Calculated properties

Crystal; Space group; Functional; Result
FeZn3; P63/mmc; r2SCAN meta-GGA; "density 7.93 g/cm3; energy relative to competing phases 52 meV/atom; cohesive energy Ec 2.24 eV per atom; DOS at the Fermi level 0.34 per eV per atom"
YMg2Pd3; P-3m1; r2SCAN meta-GGA; ΔHf -0.7 eV per atom